Calculated properties

## wurtzite Al0.75Sc0.25N co-doped with Mg on 2.08% of cation sites and O on 2.08% of anion sites, σ = 0, single SQS configuration, Al35Sc12MgN47O
DFT-LDA results
vL along c at constant D: 9.05 km s⁻¹

## Mg and Zr co-doped wurtzite AlN (8.33% and 8.33% of cation sites, respectively), (0001) film, equibiaxial strain +1%, one SQS realization, cell contents Al40Mg4Zr4N48
r2SCAN meta-GGA results
remark: not checked against measurements
vL along c at constant D: 9.63 km s⁻¹

## Ce-doped wurtzite Zn0.67Mg0.33O with Ce on 2.08% of cation sites and charge-compensating vacancies on 2.08% of cation sites, σ = 0, single SQS configuration, Zn30Mg16CeO48
HSE06 hybrid DFT results
remark: not checked against measurements
vL along c at constant D: 6.73 km s⁻¹

## wurtzite Al0.67Sc0.33N with Y on 4.17% of the cation sites, stress-free, one quasi-random Al30Sc16Y2N48 cell
DFT-LDA results
vL along c at constant D: 8.24 km s⁻¹